Calculated properties

Zr3Pt gate electrode on amorphous ZrO2 by r²SCAN (remark: a learned potential made the glass) -> Φm of the separated electrode 3.415 eV, unrelaxed work of separation 4.097 J m⁻²
crystalline NbPt on amorphous Al2O3 with 4.5 O/nm² between them by r²SCAN (remark: a learned potential made the glass) -> Φm of the separated electrode 5.139 eV, unrelaxed work of separation 2.989 J m⁻²
largely disordered TlV gate electrode on amorphous Al2O3, with 2 O/nm² at the interface by r²SCAN (remark: a learned potential made the glass) -> Φm of the separated electrode 4.068 eV, unrelaxed work of separation 1.704 J m⁻²
crystalline Nb gate electrode on amorphous ZrO2, with 2 O/nm² at the interface by r²SCAN (remark: a learned potential made the glass) -> Φm of the separated electrode 4.572 eV, unrelaxed work of separation 3.033 J m⁻²
Ta3Zr gate electrode on amorphous HfO2 by r²SCAN (remark: a learned potential made the glass) -> Φm of the separated electrode 3.594 eV, unrelaxed work of separation 3.346 J m⁻²
crystalline Nb3Al on amorphous Al2O3 with 7 O/nm² between them by r²SCAN (remark: a learned potential made the glass) -> Φm of the separated electrode 4.758 eV, unrelaxed work of separation 2.121 J m⁻²
OsRu gate electrode on amorphous HfSiO4 by r²SCAN (remark: a learned potential made the glass) -> Φm of the separated electrode 4.622 eV, unrelaxed work of separation 1.156 J m⁻²
Ba on amorphous HfO2 by r²SCAN (remark: a learned potential made the glass) -> Φm of the separated electrode 2.315 eV
largely disordered IrSc on amorphous Al2O3 with 7 O/nm² between them by r²SCAN (remark: a learned potential made the glass) -> Φm of the separated electrode 3.684 eV
crystalline Pt gate electrode on amorphous HfO2, with 7 O/nm² at the interface by r²SCAN (remark: a learned potential made the glass) -> Φm of the separated electrode 6.605 eV, unrelaxed work of separation 1.774 J m⁻²
crystalline WZrC2 gate electrode on amorphous ZrO2 by r²SCAN (remark: a learned potential made the glass) -> Φm of the separated electrode 3.274 eV, unrelaxed work of separation 1.990 J m⁻²
crystalline W3Zr on amorphous Al2O3 by r²SCAN (remark: a learned potential made the glass) -> Φm of the separated electrode 4.274 eV, unrelaxed work of separation 3.415 J m⁻²
Mg3Ti gate electrode on amorphous HfSiO4 by r²SCAN (remark: a learned potential made the glass) -> Φm of the separated electrode 3.289 eV
crystalline Rh gate electrode on amorphous HfO2, with 2 O/nm² at the interface by r²SCAN (remark: a learned potential made the glass) -> Φm of the separated electrode 5.683 eV, unrelaxed work of separation 1.639 J m⁻²
crystalline Nb3Mg gate electrode on amorphous HfO2, with 7 O/nm² at the interface by r²SCAN (remark: a learned potential made the glass) -> Φm of the separated electrode 3.666 eV, unrelaxed work of separation 2.437 J m⁻²
crystalline Rh gate electrode on amorphous Al2O3 by r²SCAN (remark: a learned potential made the glass) -> Φm of the separated electrode 5.107 eV, unrelaxed work of separation 1.242 J m⁻²
Mg3Ti gate electrode on amorphous HfO2 by r²SCAN (remark: a learned potential made the glass) -> Φm of the separated electrode 3.470 eV
crystalline MoTiC2 gate electrode on amorphous Al2O3 by r²SCAN (remark: a learned potential made the glass) -> Φm of the separated electrode 3.911 eV, unrelaxed work of separation 0.943 J m⁻²
crystalline Ti3MoC4 gate electrode on amorphous ZrO2, with 4.5 O/nm² at the interface by r²SCAN (remark: a learned potential made the glass) -> Φm of the separated electrode 4.947 eV
RuTi gate electrode on amorphous ZrO2 by r²SCAN (remark: a learned potential made the glass) -> Φm of the separated electrode 3.756 eV, unrelaxed work of separation 3.467 J m⁻²
FeSi3 gate electrode on amorphous ZrO2 by r²SCAN (remark: a learned potential made the glass) -> Φm of the separated electrode 4.756 eV, unrelaxed work of separation 1.486 J m⁻²
Hf3W gate electrode on amorphous ZrO2 by r²SCAN (remark: a learned potential made the glass) -> Φm of the separated electrode 3.556 eV, unrelaxed work of separation 4.174 J m⁻²
largely disordered Ba3Cd gate electrode on amorphous ZrO2, with 4.5 O/nm² at the interface by r²SCAN (remark: a learned potential made the glass) -> Φm of the separated electrode 2.709 eV
crystalline Hf3W gate electrode on amorphous ZrO2, with 2 O/nm² at the interface by r²SCAN (remark: a learned potential made the glass) -> Φm of the separated electrode 3.463 eV, unrelaxed work of separation 3.868 J m⁻²